* Ag2Ca3Ge4 in C2/m, (010) surface, 8.7 Å thick layer: DFT-HSE06 calculated band gap 0.00 eV
* AgLaCaTe3 in P2_1/m: HISS+SOC mean electron mass 0.36 electron masses
* CdMgSSe in P3m1: HSE12 calculated widest gap near the Fermi level 2.544 eV, calculated gap between filled and empty levels 2.544 eV
* CuYOSe in P4/nmm: DD-RSH-CAM calculated widest gap near the Fermi level 3.044 eV, calculated gap between filled and empty levels 3.044 eV [experiment: optical gap 2.58 eV (polycrystal, bulk)]
* Zn2Ru2YC in P4/mmm, nitrogen substitutional on carbon, substituted fraction x = 1/4: AM05 (remark: doubtful: it includes the strain energy of another functional's geometry) substitution energy -0.80 eV
* Pd2RuTa in P4/mmm, nickel substitutional on ruthenium, substituted fraction x = 1/8: DFT-r2SCAN substitution energy -0.27 eV
* AgZrHf in P4/nmm, neutral zirconium vacancy defect, supercell size: 24 atoms, reference: pure elements: MACE-MPA-0 (machine-learned potential) (remark: doubtful: it relaxed to a cell whose proportions differ from the given one's by over 8%) defect formation energy 2.37 eV
* Cr6MgP4 in P-6m2, neutral phosphorus vacancy defect (6-fold site), 33-atom host supercell: DFT-r2SCAN (remark: doubtful: it relaxed to a cell whose proportions differ from the given one's by over 8%) density of states within about 0.4 eV of the Fermi level 0.694 states/eV per atom, spin polarisation near the Fermi level 18.45 %, net spin moment of the cell 37.57 μB, largest spin moment on one atom 2.908 μB
* Cu6TiGeSe8 in I-4m2, tellurium substitutional on selenium (next to 3 Cu and 1 Ti), substituted fraction x = 1/16: DFT (LDA) density of states within about 0.4 eV of the Fermi level 0.529 states/eV per atom
* Pb5S2SeTe2 in C2, bismuth substitutional on sulfur (site 1 of 2), substituted fraction x = 1/6: DFT-HSE06 calculated widest gap near the Fermi level 0.562 eV, calculated gap between filled and empty levels 0.000 eV
* Pd3Mo in R-3m, (11-20) surface, 5.5 Å thick layer: vdW-DF-cx density of states within about 0.2 eV of the Fermi level 1.013 states/eV per atom
* SnNiPdZr in F-43m, (110) surface, 9.1 Å thick layer: DFT (LDA) density of states within about 0.2 eV of the Fermi level 0.728 states/eV per atom
* zinc-blende InAs, rhenium substitutional on indium, 3.7% Re substitution: vdW-DF-cx (remark: doubtful) net spin moment of the cell 0.500 μB, largest spin moment on one atom 0.225 μB
* Pd3Ag in Pm-3m, (111) surface, 11.3 Å film: EAM (force field) surface energy 1.35 J/m²
* Sc4BiSb2 in I-42d, neutral Sc vacancy, 28-atom cell: DFT-r2SCAN density of states within about 0.4 eV of the Fermi level 0.880 states/eV per atom
* ScCo2C in P6222: DFT-PBEsol density of states within about 0.4 eV of the Fermi level 0.861 states/eV per atom
* Ni2Cu2Al3 in R3m, (11-20) surface, 5.4 Å film: r²SCAN+rVV10 calculated band gap 0.00 eV
* Rh3Cr in P6_3/mmc: DFT-PBEsol lattice constant a 5.326 Å, lattice constant c 4.212 Å
* Nd2LiO3H in Immm, (010) surface, 5.5 Å thick layer: DFT-HSE06 calculated band gap 1.58 eV
* Ir3Pt in P4/mmm, (110) surface, 3.8 Å film: r²SCAN+SOC density of states within about 0.2 eV of the Fermi level 1.649 states/eV per atom
* Cs2AgNbS4 in Fddd, (010) surface, 14.1 Å film: DFT-PBEsol surface energy 0.21 J/m²
* CsLaSTe in R3m, Lu substituting for La, 1 in 13: PET-MAD-S 1.6 (machine-learned potential) substitution energy 0.87 eV
* Os2TiSi in Fm-3m: DFT-r2SCAN lattice constant a 6.009 Å, density 13.97 g/cm³, mean distance to the nearest neighbour 2.602 Å, mean distance from Os to its 8 nearest neighbours 2.602 Å
* PdCr3 in Pm-3n: DFT-HSE06 volume 12.1 Å³ per atom
* Mg2AgGaSe3S in Cm: DFT-HSE06 density 4.156 g/cm³, mean distance to the nearest neighbour 2.415 Å, lattice constant a 8.398 Å, lattice constant b 8.406 Å, lattice constant c 6.972 Å, β of the conventional cell 126.5 °
* Nb2VMo in Fm-3m: SevenNet-0 (machine-learned potential) shear modulus (Hill average) 29.26 GPa, Young's modulus (Hill average) 83.75 GPa, elastic constant C11 262.8 GPa, elastic constant C12 172.7 GPa, elastic constant C44 21.77 GPa, Poisson's ratio (Hill average) 0.431
* TaAgF6 in P4_2/mcm, bromine substitutional on fluorine (site 1 of 2), substituted fraction x = 1/24: DD-r²SCANH calculated widest gap near the Fermi level 6.523 eV, calculated gap between filled and empty levels 6.523 eV
* Al6CuPt3 in P3m1, (11-20) surface, 6.3 Å thick layer: optB88-vdW work function 4.70 eV
* Co6Hf2B in Fm-3m, (111) surface, 4.3 Å thick layer: DFT-PBEsol density of states within about 0.2 eV of the Fermi level 1.407 states/eV per atom, spin polarisation near the Fermi level -62.66 %, largest spin moment on one atom 0.776 μB
* GaBiSe3 in P2_1/m: DFT-r2SCAN energy of formation -0.48 eV per atom
* NbAgSe3 in Cmcm: DFT-r2SCAN energy of formation -0.64 eV per atom
* In3Pt2 in P-3m1, beryllium substitutional on indium (11-fold site), substituted fraction x = 1/18: rMS-RPBEl (remark: doubtful) substitution energy 0.69 eV